formula & symmetry & system & functional & remark & result \\
\hline
K2LiGaF6 & Fm-3m & Ni on Li's site & r²SCAN with HSE06 band edges & further charges may be stable & zero-phonon energy for hole capture at a centre of charge 0 6.88 eV; relaxation energy for hole capture in charge state 0 1.62 eV; average phonon energy ⟨ħω⟩ for hole trapping at a defect of charge 0 57 meV; Huang–Rhys factor S (lower bound, hole capture, q = 0) 28.1; classical barrier height Eb for nonradiative h⁺ capture at q = 0 4.29 eV; photoluminescence peak energy for radiative recombination of a valence-band hole with the defect in charge state 0 5.26 eV \\
RbHfF5 (rubidium hafnium fluoride) & Cmce, #64 & Sc at the Hf position (Sc(Hf)) & r²SCAN with HSE06 band edges & - & emission FWHM at 300 K for electron capture in charge state 0 0.97 eV \\